Simulation summary

At the r2SCAN+D3(BJ) level, hexagonal SbCl5 (antimony pentachloride) in P63/mmc (at 1 GPa) shows an electron effective mass of 0.38 m₀.